DFT results

With r²SCAN, static, by perturbation theory, we obtain for ZnAg2Cl4 (space group Pmn21) a powder's static d of 1.13 pm/V and a static d for like polarisations in the best direction of 1.69 pm/V.
Calculations on LiSb3O4I2 (space group P1) with r²SCAN, static, by perturbation theory yield a powder's static d of 15.06 pm/V and a static d for like polarisations in the best direction of 24.71 pm/V.